First-principles data

Al₂GaInN₄ in I4̄2m, tetragonal, neutral vacant indium site, 40-atom simulation cell by SCAN → net spin magnetisation per cell 3 μB, maximum local spin moment 0.481 μB
Ba₂CdAsBi in Cmc2₁, orthorhombic, (110) face, d_slab = 18.3 Å by DFT-LDA → CBM depth below vacuum 1.96 eV